Calculated properties

TS2 for Si–O bond cleavage in Si(OSiH₃)₂F-OSiH₃ (SiO₂ cluster model) by aqueous H₂F₃⁻, 3 further explicit waters, etchant at 1 mol/L, associative path; at this point: Si-O breaks and 2 H transfers | B3LYP-D4/C-PCM | internuclear distance of the scissile Si–O bond to the leaving group 2.289 Å | magnitude of the imaginary vibrational frequency 154 cm⁻¹
gaseous GeMe(vinyl), name: methyl(vinyl)germanium | CCSD(T)//ωB97X-D3(BJ) (remark: not checked against measurements) | vertical IP 8.41 eV | first adiabatic ionization energy 7.94 eV | E(neutral) − E(anion) with both at the neutral equilibrium geometry 0.60 eV | adiabatic electron affinity (AEA) 0.77 eV | vertical photodetachment energy of the anion 0.83 eV
gas-phase ion-pair formation e⁻ + CF3OCF=CF2 → CF2CFO⁻ + CF3⁺ + e⁻, parent molecule: perfluoro(methyl vinyl ether) | ωB97M-V//ωB97X-D3(BJ) (remark: not checked against measurements) | thermodynamic threshold (T = 0 K) 9.29 eV
clean (110) surface of tungsten, reaction [CH2O]* + Mo(NtBu)2(NMe2)2 → NMe2* + [CH2O]Mo(NtBu)2(NMe2)* (Mo(NtBu)2(NMe2)2 = bis(tert-butylimido)bis(dimethylamido)molybdenum) at a full inhibitor layer of trimethoxy(propyl)silane (bound by Si(nPr)(OMe)3 → SiC5H13O2* + CH2O* + ½ H2; 2.0 per nm²), at a gas pressure of 10 Pa, in a 1.48 nm² simulation cell | transition-state theory on rev-vdW-DF2//r²SCAN+rVV10 (remark: not checked against measurements; an unconfirmed saddle; with estimated vibrations) | Arrhenius Ea of the reaction from the adsorbed state at 250 °C 2.60 eV | log10 of the forward rate constant from the adsorbed state (s⁻¹) at 250 °C -15.8 | log10 of the back-reaction rate constant in s⁻¹ at 250 °C 6.8 | log10(r_fwd / s⁻¹) per site at 250 °C, reverse reaction neglected -25.2